Calculated properties

Q: What does ωB97M-V//ωB97X-D3(BJ) give for the gas-phase dissociation GeMe3(OSiH3) → GeMe2(OSiH3) + CH3 (remark: not checked against measurements)?
A: The 0 K bond dissociation energy is 3.44 eV.